Simulation summary

We ran r2SCAN+rVV10 on a freestanding (011)-oriented monoclinic ZrO₂ (P21/c) thin film with a thickness of 3 cation layers (bare) (remark: not checked against measurements) and found that its ECoN in cation layer 1 (numbered from the side with the higher vacuum level) is 5.1, its ECoN in cation layer 2 (numbered from the side with the higher vacuum level) is 5.8 and its ECoN in cation layer 3 (numbered from the side with the higher vacuum level) is 4.6.
When a free-standing HfO₂ slab (parent phase: polar orthorhombic Pca21, orientation: (110), cation layers: 8) (polar axis c, with 1 HCl taken up on each face per 36 Å² cell) is calculated with r2SCAN+rVV10 (remark: not checked against measurements), the effective coordination number (ECN) in cation layer 1 from the surface, top and bottom averaged is 5.9, the effective coordination number (ECN) in cation layer 2 from the surface, top and bottom averaged is 6.6, the effective coordination number (ECN) in cation layer 3 from the surface, top and bottom averaged is 6.8 and the effective coordination number (ECN) in cation layer 4 from the surface, top and bottom averaged is 6.8.
We ran r2SCAN+rVV10 on a free-standing (001) slab of nonpolar orthorhombic (Pbcn) Hf₀.₅Zr₀.₅O₂ with 5 cation layers (indexed on a 5.0 × 5.7 × 5.2 Å cell, Hf and Zr in alternate planes, bare) (remark: not checked against measurements) and found that its effective coordination number (ECN) in cation layer 1 from the surface, top and bottom averaged is 4.6, its effective coordination number (ECN) in cation layer 2 from the surface, top and bottom averaged is 5.9 and its effective coordination number (ECN) in cation layer 3 from the surface, top and bottom averaged is 5.8.